Simulation summary

titanium niobium carbide (TiNbC$_{2}$) in R-3m, rhombohedral, neutral Nb vacancy, 28-atom cell by DFT (PBEsol) → D(E) averaged from about 0.4 eV below to about 0.4 eV above E$_{F}$ 0.282 states/eV per atom
MgZnCdO3 in Cm by HSE06@PBE → theoretical band gap 2.54 eV